First-principles data

r2SCAN+rVV10 run on P63/mmc Nd(0001) on Pnma TiSi(110), fit 3 finished: work of separation = 2.51 J m⁻², shortest film–substrate distance = 2.87 angstrom, contact potential across the interface = -0.826 eV
r2SCAN+rVV10 run on Pm-3m RuAl(110) on Fd-3m PrMg2(100), fit 2 finished: work of separation = 2.81 J m⁻², shortest film–substrate distance = 2.46 angstrom, contact potential across the interface = 1.72 eV
HSE06 run on strontium gallium oxide Sr5Ga6O14 (P2_1/c) finished: n-type Fermi surface complexity factor Nv*K* from HSE06 = 1, me* (HSE06, lightest direction) = 0.37 m0, HSE06 electron effective mass along the heaviest direction = 0.40 m0, min[E_CB2(k) − E_CB1(k)] for k near the CBM (HSE06) = 1.43 eV, assured electron complexity factor (HSE06) = 1, assured electron density-of-states effective mass (HSE06) = 0.37 m0
r2SCAN+rVV10 run on α-Al(110)/rhombohedral NaHoS2(10-14) interface, coincidence cell 2 (remark: this method failed a lab check: work of separation) finished: work of separation = 0.703 J m⁻²
r2SCAN+rVV10 with HSE06 band edges run on SnSe2/PtTe2 heterobilayer (remark: unreliable, as it has next to no gap; this method failed a lab check: barrier for holes) finished: band offset VBM(PtTe2) − VBM(SnSe2) = 1.56 eV
r2SCAN run on intermetallic TaOs (Pmma) finished: calculated density = 19.27 g/cm^3, energy above the lowest-energy combination of other phases = 33 meV atom⁻¹, cohesive energy per atom = 8.39 eV/atom, DOS at EF = 0.38 per eV per atom
r2SCAN with hybrid band edges run on interface between P0.7Si0.3O2.35 and 4H-SiC (remark: a learned potential made the glass) finished: valence band discontinuity (hole barrier) = 1.81 eV
r2SCAN+rVV10 with HSE06 band edges run on rhombohedral InF3(01-12)/cubic GaAs(110) heterojunction finished: band offset VBM(InF3) − VBM(GaAs) = -5.27 eV, band offset CBM(InF3) − CBM(GaAs) = -0.133 eV